First-principles data

[rev-vdW-DF2] adsorbed HBr + adsorbed O → adsorbed OH + adsorbed Br over Mo(111): d_TS(Br-H), breaking bond = 1.46 Å, transition-state H–O distance for the bond being formed = 2.13 Å, magnitude of the imaginary frequency at the transition state in the rigid-slab approximation = 70 cm-1, net Bader charge on the adsorbate in the activated complex = -1.13 e, ZPVE correction to the forward barrier height = 0.00 eV